Relaxed structures from a DFT study of interstitial O near the interface of Al2O3 on Ge(001)

They can include metastable forms and reference structures, such as a clean host or a free molecule. Learned potentials proposed many of the starting structures, and made any amorphous part.

A periodic cell (Al104Ge192H8O181), relaxed in HSE06:
485
Lattice="11.3521 11.3521 0 -11.3521 11.3521 0 0.9681 0.4424 29.8057" pbc="T T T"
O 8.463 8.604 0.035
O -2.814 8.729 0.08
Ge 3.972 4.422 0.33
Ge 4.994 10.559 0.402
Ge -6.346 10.558 0.454
Ge 2.061 13.32 0.533
Ge 4.392 15.582 0.481
Ge -9.395 13.204 0.581
Ge -0.772 4.843 0.717
Ge -3.793 12.698 0.711
Ge 7.464 12.759 0.663
O -5.805 15.163 0.728
Ge 1.031 6.547 0.784
Ge -3.884 7.44 0.814
Ge -0.756 16.205 0.753
Ge 1.074 17.884 0.81
Ge -3.984 18.672 0.768
Ge -1.541 20.953 0.83
Ge -1.45 9.669 0.856
Ge 0.232 2.985 1.945
Ge 5.798 8.755 1.931
Ge -8.041 11.613 1.915
Ge 3.34 11.643 1.893
Ge 5.97 14.273 1.915
Ge -5.512 8.789 1.986
Ge 0.314 14.385 1.956
Ge 3.079 17.095 1.961
Ge -2.513 5.831 2.087
Ge 2.94 5.765 2.071
Ge 0.252 8.462 2.068
Ge 8.745 11.358 2.146
Ge -5.119 14.214 2.085
Ge -2.518 17.173 2.102
Ge 0.226 19.806 2.073
Ge -2.509 11.356 2.203
Ge -9.613 10.096 3.24
Ge 1.765 10.102 3.226
Ge 4.467 7.238 3.343
Ge -6.884 7.254 3.338
Ge -1.121 1.502 3.391
Ge -4.025 4.396 3.364
Ge -1.04 12.884 3.41
Ge 1.675 4.254 3.507
Ge -4.015 10.003 3.544
Ge 7.301 9.963 3.512
Ge 4.625 12.936 3.492
Ge -6.739 12.951 3.477
Ge 1.768 15.669 3.483
Ge -3.909 15.756 3.502
Ge -1.179 7.222 3.606
Ge -1.184 18.571 3.615
Ge -2.581 2.949 4.784
Ge -5.419 5.846 4.785
Ge -8.275 8.669 4.779
Ge 3.081 8.661 4.782
Ge -11.008 11.468 4.788
Ge 0.382 11.463 4.801
Ge -5.409 17.195 4.809
Ge 0.277 5.742 4.894
Ge -5.377 11.497 4.903
Ge 5.969 11.462 4.9
Ge -8.199 14.289 4.916
Ge -2.481 14.301 4.864
Ge 3.166 14.294 4.914
Ge 0.308 17.099 4.88
Ge -2.586 8.643 4.975
Ge -2.6 19.994 4.966
Ge 1.688 7.226 6.249
Ge -6.833 10.055 6.24
Ge -1.165 4.338 6.261
Ge -4.01 7.194 6.308
Ge 4.517 10.041 6.251
Ge -1.098 10.09 6.26
Ge -9.629 12.861 6.29
Ge -3.93 12.902 6.291
Ge 1.748 12.865 6.3
Ge 7.399 12.895 6.276
Ge -1.093 15.707 6.306
Ge -6.797 15.767 6.266
Ge 4.563 15.771 6.264
Ge -4.01 18.556 6.323
Ge 1.694 18.588 6.25
Ge -1.114 21.442 6.257
Ge 0.273 2.948 7.679
Ge -2.559 5.77 7.689
Ge 3.128 5.822 7.679
Ge 0.272 8.634 7.685
Ge -5.419 8.653 7.685
Ge 5.934 8.653 7.702
Ge -8.214 11.448 7.702
Ge 3.148 11.444 7.713
Ge -2.511 11.49 7.708
Ge 8.831 11.498 7.701
Ge -5.375 14.334 7.683
Ge 0.313 14.297 7.711
Ge 5.971 14.329 7.683
Ge -2.543 17.129 7.692
Ge 3.132 17.176 7.678
Ge 0.268 19.991 7.681
Ge -1.119 1.557 9.129
Ge 1.698 4.388 9.091
Ge -1.15 7.207 9.115
Ge 4.528 7.236 9.109
Ge 1.698 10.044 9.094
Ge -3.968 10.062 9.099
Ge 7.383 10.071 9.105
Ge -6.793 12.892 9.105
Ge -1.111 12.907 9.134
Ge 4.563 12.892 9.115
Ge -3.946 15.722 9.111
Ge 1.724 15.744 9.112
Ge 7.4 15.716 9.112
Ge -1.145 18.567 9.121
Ge 4.53 18.592 9.103
Ge 1.696 21.4 9.089
Ge 3.092 2.932 10.516
Ge 0.298 5.807 10.547
Ge 5.984 5.819 10.474
Ge -2.572 8.634 10.539
Ge 3.091 8.634 10.516
Ge 8.781 8.64 10.543
Ge -5.346 11.507 10.55
Ge 0.321 11.484 10.513
Ge 11.67 11.488 10.507
Ge -2.546 14.309 10.549
Ge 3.105 14.283 10.533
Ge 0.303 17.162 10.549
Ge 5.983 17.171 10.473
Ge 3.091 19.988 10.51
Ge 6.009 11.51 10.559
Ge 8.804 14.309 10.551
Ge 4.56 4.386 11.825
Ge 4.569 15.74 11.836
Ge -6.845 10.075 11.877
Ge -1.13 10.105 11.886
Ge 4.508 10.074 11.88
Ge 10.225 10.109 11.889
Ge 1.687 1.519 12.006
Ge -1.095 4.343 11.955
Ge -4.006 7.206 11.963
Ge 7.345 7.21 11.964
Ge 1.691 7.262 11.988
Ge -3.917 12.903 12.024
Ge 1.69 12.87 12.011
Ge 7.438 12.906 12.031
Ge -1.093 15.696 11.952
Ge 1.694 18.617 11.988
Ge -2.516 5.778 13.331
Ge 3.175 5.766 13.264
Ge -5.492 8.659 13.31
Ge 5.859 8.66 13.314
Ge -5.416 14.395 13.317
Ge 5.945 14.398 13.326
Ge -2.517 17.13 13.328
Ge 3.178 17.121 13.267
Ge 0.264 8.77 13.364
Ge -8.215 11.427 13.401
Ge 3.141 11.426 13.405
Ge -2.403 11.501 13.426
Ge 8.951 11.503 13.431
Ge 0.267 20.124 13.365
Ge 0.207 2.868 13.467
Ge 0.208 14.223 13.465
Ge -4.01 10.09 14.604
Ge 7.341 10.094 14.606
Ge 1.798 4.312 14.654
Ge -1.17 7.315 14.694
Ge -6.708 12.848 14.725
Ge 4.65 12.849 14.727
Ge 1.799 15.667 14.653
Ge -1.172 18.668 14.691
Ge 4.472 7.196 14.762
Ge -3.89 15.676 14.78
Ge 7.471 15.676 14.789
Ge 4.476 18.55 14.764
Ge 1.642 10.15 14.923
Ge 1.644 21.503 14.926
Ge -1.229 12.984 15.142
Ge 10.126 12.979 15.15
Ge 0.413 5.895 15.839
Ge 0.412 17.249 15.836
Ge -5.082 6.055 16.003
Ge 6.267 6.055 16.001
Ge -2.808 8.581 16.043
Ge 8.543 8.583 16.04
Ge -4.912 11.843 15.982
Ge 6.444 11.849 15.988
Ge -8.251 14.141 16.115
Ge 3.106 14.144 16.113
Ge 2.779 8.356 16.161
Ge 2.783 19.709 16.162
Ge -3.436 13.825 16.385
Ge 7.928 13.828 16.397
Ge 0.576 0.442 16.577
Ge 0.573 11.798 16.565
O -3.893 7.246 16.681
O 7.454 7.25 16.676
O 1.502 7.063 16.825
O 1.499 18.42 16.822
H -0.308 5.213 17.018
H -0.307 16.568 17.015
O 1.767 1.909 17.096
O 1.77 13.263 17.091
O -2.257 9.494 17.389
O 9.101 9.497 17.383
H -5.43 11.483 17.361
H 5.917 11.481 17.361
O -4.974 14.488 17.372
O 6.397 14.507 17.381
O -7.759 9.11 17.473
O 3.595 9.118 17.463
O 3.582 3.543 17.649
O 3.588 14.896 17.648
O 5.787 5.845 17.725
O 5.783 17.201 17.726
O 0.346 11 18.071
O -2.648 13.678 18.051
O 8.716 13.684 18.064
O 0.36 22.35 18.086
O -4.875 9.15 18.21
O 6.484 9.159 18.204
Al -6.102 15.573 18.401
Al 5.256 15.576 18.405
Al 1.844 3.151 18.58
Al 0.989 6.76 18.591
Al -4.75 7.349 18.557
Al 6.6 7.356 18.551
Al 1.845 14.507 18.572
Al 0.991 18.111 18.586
Al -6.567 9.17 18.698
Al 4.79 9.182 18.685
O 1.689 5.093 18.809
O 1.693 16.446 18.801
O 0.062 3.066 18.983
Al -3.001 9.362 18.996
Al 8.358 9.37 18.991
Al -4.307 13.75 18.976
Al 7.066 13.775 18.987
O 0.061 14.417 18.973
O 1.257 8.333 19.175
O -5.563 12.603 19.205
O 5.804 12.633 19.201
O 1.263 19.677 19.186
O -0.599 6.207 19.332
O -0.6 17.556 19.323
O -3.21 7.571 19.398
Al 0.339 9.786 19.373
O -3.209 18.928 19.387
Al 0.348 21.133 19.386
Al -1.485 13.575 19.527
Al 9.875 13.579 19.549
O -6.288 7.674 19.585
O 5.059 7.687 19.574
O -4.761 15.286 19.723
O 6.606 15.308 19.734
O 4.362 4.775 19.826
O -1.289 9.161 19.838
O 4.368 16.126 19.832
O -1.284 20.512 19.832
O -6.898 10.387 19.932
O 4.468 10.42 19.898
Al -0.146 4.583 20.033
O -3.642 10.649 20.05
O 7.727 10.665 20.04
Al -0.152 15.93 20.025
O 2.488 3.013 20.231
Al -5.326 11.28 20.22
Al 6.045 11.298 20.196
O 2.492 14.372 20.223
Al 2.709 4.93 20.334
Al -1.561 7.433 20.335
O -3.241 13.232 20.337
Al 2.71 16.284 20.326
Al -1.559 18.786 20.32
O 8.12 13.251 20.356
O -1.082 12.051 20.539
O 10.273 12.057 20.565
O -1.576 3.743 20.686
O 1.363 10.716 20.672
O -1.585 15.086 20.667
O 1.359 22.044 20.702
Al 3.104 10.508 21.05
O 2.957 6.581 21.084
Al -8.255 10.471 21.096
Al -5.732 15.775 21.131
Al 5.626 15.778 21.14
O 2.958 17.928 21.084
O 1.067 4.97 21.279
Al 4.526 7.506 21.27
Al -2.795 11.658 21.336
O 1.061 16.322 21.27
Al 4.533 18.848 21.276
Al 8.549 11.676 21.354
Al 0.273 11.801 21.638
Al -2.944 14.463 21.593
Al 8.42 14.477 21.618
O 5.661 6.13 21.674
O -0.185 7.372 21.718
Al 11.626 11.794 21.666
O 5.654 17.473 21.704
O -0.185 18.728 21.712
O -2.571 6.967 21.824
O -2.571 18.324 21.802
Al 2.721 2.387 21.876
Al 1.397 6.613 21.925
Al 2.731 13.751 21.866
Al 1.395 17.966 21.918
O -7.837 8.988 22.014
O 3.509 9.027 21.958
O -5.097 11.506 21.993
O 6.286 11.541 21.968
O -7.904 12 22.016
O 3.463 12.024 21.991
O -5.109 8.498 22.116
O 6.263 8.526 22.076
O -6.783 14.638 22.054
O 4.577 14.644 22.063
Al 7.076 6.987 22.25
O 0.977 1.889 22.342
Al -4.274 6.967 22.286
O 0.975 13.25 22.314
O -4.089 15.563 22.308
O 7.27 15.57 22.339
O -2.521 13.016 22.554
O 8.831 13.032 22.582
O -2.854 10.332 22.662
O 8.509 10.347 22.672
Al 4.927 11.984 23.029
Al -1.317 18.453 23.043
Al -1.303 7.086 23.06
Al -4.595 9.863 23.102
Al 6.766 9.878 23.086
O -0.078 10.889 23.137
Al -6.45 11.94 23.063
O 11.285 10.894 23.172
O 2.582 3.249 23.499
O 2.583 14.607 23.489
O 1.71 6.708 23.584
O 1.706 18.054 23.58
Al 3.852 9.121 23.704
Al -7.501 9.062 23.772
O 5.119 10.407 23.829
Al -7.05 14.792 23.799
Al 4.304 14.812 23.809
Al -1.591 10.24 23.944
O -6.241 10.369 23.871
O -3.966 17.789 23.917
O -3.955 6.431 23.956
Al 9.768 10.25 23.966
Al 0.9 14.05 24.034
Al 0.915 2.689 24.08
Al -4.245 15.937 24.062
Al 7.124 15.932 24.103
O -0.947 5.777 24.238
O 4.454 7.621 24.21
O -1.349 8.452 24.167
O -0.975 17.137 24.219
O -1.366 19.803 24.167
O -6.531 13.164 24.317
Al -2.474 13.179 24.265
O 4.839 13.184 24.307
Al 8.886 13.189 24.298
O -1.033 2.889 24.446
O -1.054 14.247 24.405
O 4.426 18.942 24.396
Al 1.043 10.918 24.544
O -3.974 14.104 24.513
O -6.05 16.121 24.471
O 5.309 16.12 24.528
O 2.591 10.036 24.622
O 7.385 14.112 24.561
Al 1.052 22.276 24.588
Al 0.804 5.919 24.738
O -8.76 10.023 24.652
Al 0.767 17.277 24.715
O -4.222 9.111 24.832
O 7.124 9.126 24.812
O -2.32 11.555 24.966
O 9.035 11.56 24.991
O 1.318 12.59 25.031
O 1.339 1.241 25.088
O 0.897 4.238 25.209
O 0.867 15.592 25.167
Al 4.826 6.362 25.281
Al 7.597 7.466 25.331
Al -1.383 4.395 25.411
Al -3.719 7.462 25.37
Al -1.426 15.747 25.37
Al 4.895 17.683 25.442
O -0.129 10.064 25.568
O -3.209 16.051 25.637
O -0.144 21.399 25.575
O -3.171 4.7 25.67
Al -0.644 8.257 25.924
Al -0.674 19.584 25.918
Al 5.188 12.823 26.049
O 0.657 7.001 26.132
Al -6.184 12.813 26.061
O 0.651 18.332 26.131
Al 6.417 9.98 26.25
O -4.775 11.722 26.165
O 6.593 11.731 26.179
Al -4.944 9.968 26.261
Al 3.239 10.174 26.346
Al -4.038 14.559 26.259
Al 7.326 14.579 26.315
O 3.576 5.934 26.427
O 6.24 6.901 26.377
O -2.315 7.636 26.399
Al -8.118 10.149 26.377
O -2.358 18.942 26.377
O -5.016 6.871 26.47
O -7.632 11.934 26.5
O 3.718 11.954 26.455
Al -2.955 11.659 26.694
Al 8.409 11.662 26.726
Al 2.111 12.808 26.729
O 2.751 14.462 26.66
O 3.757 17.228 26.724
O 2.812 3.132 26.751
Al -9.21 12.817 26.822
O -2.823 13.482 26.844
O -5.661 14.319 26.788
O 5.69 14.314 26.817
O 4.864 9.614 26.906
O 8.547 13.49 26.879
Al 0.89 15.196 26.941
Al 0.98 3.868 27.001
O 2.72 8.569 26.998
O -6.482 9.597 26.955
O -0.92 15.409 27.029
O 2.748 19.857 26.973
O -0.864 4.071 27.07
Al 2.141 6.868 27.229
O 1.679 11.005 27.212
O 1.671 22.304 27.222
O 7.9 9.929 27.314
O -3.446 9.958 27.312
Al 2.126 18.19 27.264
Al -0.096 10.57 27.412
Al -0.116 21.88 27.415
O 0.602 2.192 27.506
O 0.567 13.522 27.452
Al 3.582 4.483 27.58
O -0.657 8.912 27.637
O -1.379 11.733 27.556
O 9.993 11.735 27.574
Al 3.422 15.715 27.626
O -0.712 20.224 27.62
Al -1.223 13.615 27.736
Al 10.162 13.633 27.755
O 1.83 5.144 27.901
Al 8.914 8.581 27.921
Al -2.382 8.661 27.925
O 1.744 16.447 27.858
Al 6.17 6.863 28.158
Al -4.961 6.816 28.276
O 5.19 5.349 28.442
Al 3.879 19.951 28.43
Al 3.833 8.677 28.463
H 5.515 10.556 28.843
O -3.483 18.664 28.841
O -3.358 7.465 28.894
H -5.803 10.525 28.895
O 6.247 16.543 28.895
O 2.596 7.328 28.976
Al -9.266 10.96 28.99
Al 2.101 11.082 28.978
O -8.844 12.635 29.034
O 2.557 12.752 29.006
O 2.539 18.658 28.973
O -6.109 7.777 29.064
O 5.27 7.955 29.084
H -0.389 4.994 29.153
H -0.37 16.345 29.191
O 0.397 10.786 29.287
O 0.375 22.018 29.28
O -1.763 13.916 29.399
O 9.585 13.934 29.413
O 3.943 15.132 29.372
O 3.785 3.629 29.475
O -8.064 9.89 29.462
O 3.262 9.98 29.479
O 7.288 12.09 29.673
O -4.068 12.118 29.754

A periodic cell (Al104Ge192H8O181, charge -2), relaxed in HSE06:
485
Lattice="11.3521 11.3521 0 -11.3521 11.3521 0 0.9681 0.4424 29.8057" pbc="T T T"
O 8.418 8.719 0.025
O -2.826 8.721 0.073
O -5.493 16.861 0.312
Ge -6.408 10.534 0.445
Ge 5.032 10.507 0.398
Ge 4.342 4.368 0.463
Ge 2.065 13.3 0.536
Ge 4.381 15.577 0.489
Ge -3.962 12.782 0.649
Ge -9.388 13.223 0.58
Ge -0.764 4.85 0.716
Ge 7.472 12.75 0.678
Ge -4.328 18.246 0.674
Ge 1.061 6.537 0.794
Ge -3.893 7.433 0.821
Ge -0.783 16.192 0.757
Ge 1.038 17.887 0.813
Ge -1.609 20.957 0.766
Ge -1.488 9.705 0.857
Ge 0.217 2.973 1.942
Ge 5.856 8.673 1.866
Ge -8.103 11.583 1.924
Ge 3.35 11.601 1.871
Ge -5.488 14.289 1.858
Ge 5.963 14.265 1.918
Ge 0.302 14.372 1.945
Ge 2.998 5.71 2.01
Ge -5.538 8.78 1.977
Ge 3.05 17.091 1.955
Ge -2.591 17.152 2.046
Ge 0.147 19.811 2.038
Ge -2.516 5.823 2.09
Ge 0.224 8.464 2.063
Ge -2.606 11.438 2.138
Ge 8.761 11.351 2.152
Ge -9.669 10.058 3.224
Ge 1.737 10.104 3.218
Ge -6.908 7.246 3.334
Ge 4.414 7.263 3.303
Ge -4.067 15.692 3.332
Ge -1.143 1.513 3.393
Ge -4.041 4.397 3.365
Ge -1.093 12.89 3.383
Ge 1.674 4.272 3.471
Ge 7.288 9.937 3.464
Ge -4.038 10.019 3.515
Ge -6.777 12.915 3.458
Ge 4.604 12.921 3.479
Ge 1.743 15.661 3.476
Ge -1.195 7.223 3.608
Ge -1.25 18.541 3.565
Ge 5.894 5.831 4.736
Ge -2.601 2.949 4.788
Ge -5.443 5.842 4.782
Ge -8.317 8.655 4.767
Ge 3.056 8.665 4.773
Ge -11.036 11.459 4.778
Ge 0.337 11.467 4.774
Ge -2.598 14.305 4.772
Ge 0.256 17.093 4.846
Ge 0.266 5.732 4.878
Ge 5.957 11.435 4.867
Ge -5.414 11.481 4.891
Ge -8.231 14.277 4.888
Ge 3.144 14.282 4.901
Ge -2.629 19.978 4.94
Ge -2.612 8.652 4.953
Ge 1.665 7.226 6.236
Ge -6.869 10.041 6.226
Ge 4.489 10.043 6.236
Ge -1.125 10.091 6.248
Ge -1.175 15.693 6.238
Ge -6.823 15.763 6.228
Ge 1.653 18.567 6.231
Ge -1.143 21.425 6.236
Ge -1.183 4.343 6.254
Ge -4.034 7.202 6.294
Ge -9.652 12.854 6.273
Ge -3.967 12.893 6.266
Ge 1.709 12.862 6.279
Ge 7.372 12.878 6.256
Ge 4.539 15.76 6.255
Ge -4.05 18.528 6.274
Ge 0.253 2.942 7.667
Ge -2.58 5.775 7.677
Ge 3.108 5.814 7.657
Ge -5.449 8.649 7.676
Ge 0.248 8.631 7.673
Ge 5.909 8.637 7.67
Ge -8.24 11.443 7.691
Ge 3.118 11.446 7.696
Ge -2.542 11.491 7.691
Ge 8.808 11.485 7.684
Ge -5.406 14.332 7.659
Ge 0.252 14.299 7.665
Ge 5.949 14.316 7.669
Ge -2.58 17.124 7.663
Ge 3.099 17.166 7.661
Ge 0.242 19.983 7.667
Ge 1.68 4.384 9.077
Ge -1.172 7.208 9.109
Ge 4.506 7.228 9.091
Ge 1.676 10.042 9.082
Ge -3.994 10.061 9.088
Ge 7.357 10.055 9.083
Ge -6.815 12.89 9.091
Ge -1.139 12.905 9.118
Ge 4.534 12.888 9.104
Ge 10.211 12.899 9.114
Ge -3.972 15.715 9.092
Ge 1.678 15.734 9.083
Ge 7.378 15.712 9.096
Ge -1.175 18.556 9.101
Ge 4.502 18.582 9.09
Ge 1.672 21.391 9.078
Ge 3.073 2.93 10.507
Ge 0.281 5.804 10.536
Ge 5.964 5.815 10.462
Ge -2.594 8.635 10.532
Ge 3.074 8.63 10.501
Ge 8.76 8.634 10.529
Ge -5.368 11.507 10.541
Ge 0.298 11.484 10.5
Ge 5.987 11.501 10.541
Ge 11.649 11.483 10.498
Ge -2.569 14.309 10.537
Ge 3.07 14.282 10.514
Ge 8.786 14.305 10.537
Ge 0.276 17.158 10.537
Ge 5.959 17.165 10.461
Ge 3.07 19.984 10.502
Ge 4.544 4.382 11.819
Ge 4.54 15.736 11.822
Ge -1.112 4.339 11.945
Ge -6.864 10.071 11.87
Ge -1.147 10.105 11.882
Ge 4.49 10.068 11.871
Ge 10.206 10.103 11.879
Ge -1.115 15.692 11.946
Ge 1.67 1.515 11.998
Ge -4.027 7.203 11.954
Ge 7.328 7.203 11.955
Ge 1.676 7.259 11.979
Ge -3.935 12.902 12.017
Ge 1.668 12.867 12.004
Ge 7.418 12.9 12.015
Ge 1.674 18.612 11.979
Ge -2.533 5.775 13.322
Ge 3.162 5.765 13.261
Ge -5.508 8.657 13.307
Ge 5.846 8.656 13.307
Ge -5.428 14.396 13.315
Ge 5.926 14.396 13.311
Ge -2.534 17.128 13.326
Ge 3.16 17.119 13.262
Ge 0.253 8.769 13.358
Ge -8.229 11.427 13.397
Ge 3.125 11.425 13.396
Ge -2.42 11.503 13.424
Ge 8.933 11.5 13.422
Ge 0.252 20.122 13.36
Ge 0.194 2.868 13.462
Ge 0.191 14.222 13.464
Ge -4.026 10.09 14.604
Ge 7.327 10.091 14.603
Ge 1.787 4.31 14.655
Ge -1.183 7.312 14.686
Ge -6.718 12.848 14.722
Ge 4.637 12.848 14.718
Ge 1.784 15.666 14.654
Ge -1.184 18.666 14.689
Ge 4.465 7.192 14.761
Ge -3.899 15.67 14.784
Ge 7.456 15.669 14.781
Ge 4.465 18.545 14.762
Ge 1.636 10.147 14.924
Ge 1.633 21.501 14.926
Ge -1.24 12.978 15.147
Ge 10.118 12.973 15.145
Ge 0.404 5.897 15.838
Ge 0.402 17.252 15.841
Ge -5.087 6.053 16.002
Ge 6.262 6.055 16.005
Ge -2.815 8.582 16.039
Ge 8.535 8.585 16.041
Ge -4.924 11.844 15.986
Ge 6.431 11.847 15.984
Ge -8.254 14.144 16.121
Ge 3.098 14.144 16.111
Ge 2.78 8.356 16.166
Ge 2.778 19.709 16.165
Ge -3.438 13.821 16.401
Ge 7.928 13.82 16.395
Ge 0.573 0.442 16.583
Ge 0.571 11.795 16.57
O -3.898 7.247 16.679
O 7.452 7.248 16.678
O 1.496 7.062 16.825
O 1.492 18.421 16.827
H -0.314 5.217 17.02
H -0.316 16.57 17.02
O 1.768 1.909 17.104
O 1.766 13.264 17.095
O -2.256 9.493 17.385
O 9.1 9.499 17.383
H -5.453 11.479 17.359
H 5.896 11.478 17.353
O -4.964 14.491 17.385
O 6.401 14.503 17.381
O -7.754 9.111 17.471
O 3.601 9.108 17.472
O 3.591 14.894 17.645
O 3.589 3.54 17.657
O 5.786 5.848 17.731
O 5.787 17.199 17.727
O 0.358 10.992 18.077
O -2.643 13.674 18.069
O 8.722 13.678 18.064
O 0.363 22.351 18.093
O -4.87 9.153 18.211
O 6.488 9.157 18.209
Al -6.094 15.575 18.414
Al 5.262 15.572 18.405
Al 1.853 3.15 18.594
Al 0.996 6.752 18.593
Al -4.747 7.352 18.557
Al 6.609 7.356 18.559
Al 1.847 14.508 18.578
Al 0.995 18.111 18.595
Al -6.563 9.174 18.7
Al 4.796 9.178 18.697
O 1.702 5.09 18.812
O 1.704 16.447 18.802
O 0.071 3.062 18.997
Al -2.989 9.364 18.998
Al 8.374 9.368 19
Al -4.293 13.758 18.998
Al 7.073 13.765 18.988
O 0.064 14.42 18.984
O 1.268 8.324 19.178
O -5.548 12.607 19.213
O 5.82 12.611 19.186
O 1.272 19.68 19.188
O -0.593 6.201 19.332
O -0.593 17.552 19.332
O -3.204 7.572 19.398
Al 0.356 9.78 19.381
O -3.195 18.926 19.385
Al 0.359 21.138 19.4
O -6.284 7.678 19.585
O 5.072 7.685 19.588
Al -1.48 13.575 19.551
Al 9.879 13.571 19.562
O -4.753 15.297 19.728
O 6.607 15.299 19.732
O 4.375 4.779 19.84
O -1.277 9.156 19.834
O 4.376 16.126 19.829
O -1.272 20.508 19.834
O -6.887 10.392 19.936
O 4.479 10.409 19.918
Al -0.141 4.58 20.043
O -3.627 10.655 20.047
Al -0.146 15.929 20.042
O 7.741 10.656 20.052
O 2.506 3.016 20.243
Al -5.311 11.282 20.224
Al 6.059 11.291 20.206
O 2.503 14.369 20.223
Al 2.72 4.932 20.342
Al -1.551 7.43 20.338
Al 2.72 16.284 20.329
Al -1.551 18.785 20.334
O -3.233 13.244 20.367
O 8.126 13.249 20.36
O -1.073 12.048 20.55
O 10.281 12.062 20.582
O -1.575 3.746 20.687
O 1.38 10.703 20.681
O -1.569 15.081 20.696
O 1.374 22.056 20.709
O 2.967 6.582 21.088
Al -8.241 10.481 21.109
Al 3.122 10.493 21.081
Al -5.709 15.784 21.149
Al 5.634 15.779 21.141
O 2.968 17.932 21.08
O 1.075 4.973 21.28
Al 4.54 7.505 21.285
O 1.078 16.319 21.273
Al 4.543 18.854 21.281
Al -2.796 11.659 21.358
Al 8.531 11.675 21.389
Al 0.287 11.793 21.645
Al -2.919 14.459 21.642
Al 8.423 14.478 21.621
O 5.673 6.137 21.698
O -0.175 7.371 21.714
Al 11.643 11.816 21.679
O 5.664 17.475 21.697
O -0.174 18.719 21.711
O -2.555 6.958 21.824
O -2.564 18.343 21.817
Al 2.749 2.399 21.897
Al 1.409 6.616 21.93
Al 2.744 13.746 21.871
Al 1.408 17.964 21.924
O -7.826 8.993 22.02
O 3.531 9.009 21.989
O -5.067 11.513 21.994
O 6.322 11.578 21.962
O -7.875 12.008 22.023
O 3.486 12.021 21.995
O -5.094 8.495 22.106
O 6.279 8.528 22.108
O -6.755 14.644 22.073
O 4.578 14.653 22.061
Al -4.261 6.963 22.283
Al 7.088 6.99 22.297
O 0.993 13.242 22.312
O -4.066 15.59 22.311
O 7.269 15.573 22.333
O 1.006 1.907 22.356
O -2.502 13.001 22.585
O 8.842 13.046 22.59
O -2.838 10.309 22.654
O 8.521 10.35 22.71
Al 4.958 11.981 23.029
Al -1.285 7.075 23.064
Al -4.576 9.848 23.111
O -0.051 10.873 23.138
Al -6.419 11.948 23.071
Al -1.304 18.473 23.057
Al 6.797 9.846 23.155
O 11.318 10.929 23.186
O 2.614 3.262 23.515
O 2.591 14.604 23.492
O 1.715 6.716 23.586
O 1.739 18.045 23.579
Al 3.887 9.098 23.744
Al -7.492 9.071 23.783
O 5.144 10.404 23.818
Al -7.017 14.801 23.828
Al 4.312 14.813 23.811
O -3.94 6.427 23.949
Al -1.566 10.221 23.931
O -6.219 10.366 23.861
Al 9.814 10.27 23.994
Al 0.908 14.05 24.039
O -3.939 17.806 23.96
Al 0.951 2.705 24.113
Al 7.132 15.935 24.103
Al -4.229 15.961 24.076
O -0.922 5.771 24.243
O -1.333 8.44 24.168
O -0.951 17.143 24.206
O -1.281 19.833 24.152
O 4.476 7.608 24.299
O -6.504 13.163 24.33
Al -2.452 13.177 24.311
O 4.855 13.187 24.3
Al 8.908 13.21 24.306
O -1.023 14.25 24.388
O 4.44 18.945 24.391
O -1.011 2.908 24.452
O -3.959 14.124 24.48
O -6.028 16.124 24.513
O 5.316 16.127 24.521
O 2.618 10.045 24.622
Al 1.063 10.913 24.556
O 7.402 14.13 24.558
Al 1.082 22.318 24.613
O -8.739 10.041 24.663
Al 0.784 17.292 24.718
Al 0.832 5.92 24.755
O -4.208 9.085 24.826
O 7.122 9.103 24.864
O -2.288 11.521 24.949
O 9.057 11.587 24.991
O 1.322 12.591 25.037
O 1.38 1.273 25.126
O 0.938 4.244 25.235
O 0.874 15.603 25.17
Al -1.371 4.404 25.425
Al 4.849 6.354 25.403
Al -3.7 7.44 25.377
Al 7.599 7.439 25.436
Al -1.389 15.752 25.358
Al 4.898 17.687 25.445
O -0.108 10.051 25.573
O -3.166 16.049 25.631
O -0.131 21.451 25.58
O -3.164 4.716 25.674
Al -0.628 8.25 25.931
Al -0.648 19.623 25.936
Al 5.198 12.825 26.047
O 0.67 7.001 26.141
O -4.734 11.686 26.134
Al -6.133 12.793 26.073
O 0.672 18.348 26.126
O 6.606 11.75 26.163
Al -3.992 14.555 26.231
Al -4.925 9.94 26.261
Al 6.455 9.993 26.301
Al 7.332 14.592 26.317
O -2.296 7.616 26.403
Al -8.1 10.163 26.395
Al 3.257 10.182 26.354
O -2.302 19.034 26.373
O 3.566 5.931 26.515
O 6.275 6.815 26.478
O -5.009 6.865 26.47
O -7.594 11.944 26.516
O 3.722 11.97 26.454
Al -2.926 11.618 26.668
Al 8.435 11.694 26.724
Al 2.116 12.809 26.747
O -2.738 13.452 26.689
O 2.746 14.468 26.669
O 3.762 17.229 26.724
O -5.559 14.246 26.825
O 5.692 14.327 26.803
O 2.844 3.171 26.85
O 4.88 9.647 26.905
Al -9.151 12.849 26.914
O 8.562 13.519 26.877
Al 0.897 15.198 26.946
Al 1.01 3.885 27.037
O 2.737 8.578 26.985
O -6.466 9.591 26.95
O -0.908 15.409 27.023
O 2.763 19.859 26.979
O -0.847 4.083 27.076
O -9.642 10.962 27.235
O 1.685 11.006 27.213
Al 2.147 6.877 27.258
O -3.427 9.928 27.302
O 7.953 10.012 27.317
Al 2.125 18.197 27.269
Al -0.083 10.559 27.422
Al -0.077 21.929 27.433
O 0.625 2.214 27.548
O 0.564 13.521 27.457
O -0.647 8.902 27.641
O -1.375 11.715 27.569
O 10.024 11.779 27.565
Al 3.422 15.721 27.635
O -0.622 20.264 27.635
Al -1.223 13.609 27.712
Al 3.569 4.511 27.777
Al 10.18 13.655 27.772
Al -2.367 8.64 27.938
O 1.746 16.453 27.857
O 1.793 5.171 27.976
Al 8.996 8.709 28.01
Al -4.962 6.807 28.28
Al 6.248 6.709 28.353
Al 3.864 8.674 28.443
Al 3.868 19.936 28.448
O 5.17 5.199 28.489
O 7.952 7.445 28.684
H 5.526 10.57 28.828
O -3.358 7.446 28.896
H -5.838 10.477 28.888
O 6.233 16.536 28.896
O 2.557 7.385 28.983
O 5.271 7.933 29.04
Al -9.25 10.969 29.015
Al 2.112 11.071 28.981
O -8.779 12.634 29.008
O 2.545 12.749 28.998
O 2.536 18.649 28.98
O -6.109 7.77 29.064
H -0.433 5.008 29.174
H -0.355 16.307 29.183
O 0.406 10.773 29.289
O -1.902 13.936 29.317
O 0.393 22.099 29.297
O 9.571 13.951 29.42
O 3.938 15.125 29.374
O -8.07 9.872 29.482
O 3.294 9.99 29.461
O 3.777 3.665 29.607
O -4.112 12.057 29.708
O 7.271 12.115 29.686
